We ran MACE-MPA-0 (machine-learned potential) on O2Se2VY [P-4m2] (remark: doubtful: it relaxed to a cell whose proportions differ from the given one's by over 8%; without LO-TO splitting) and found that its highest phonon wavenumber at q = 0 (without LO–TO splitting) is 448 cm^-1.